formula	space group	method	remark	heat of formation [eV/atom]
Ga$_3$AlNSb$_3$	P3m1	DFT-LDA	doubtful: it includes the strain energy of another functional's geometry	0.12